## non-crystalline InGaZnO4 formed by cooling at 3 kelvin per picosecond, In atom (bonded to 6 O at 2.11 to 2.47 Å), non-defective cell, melt-quench realization 3
LAK on r2SCAN geometries results
remark: such values missed their lab check, which had only other elements; a learned potential made the glass
¹¹⁵In quadrupolar coupling constant C_Q: -121 MHz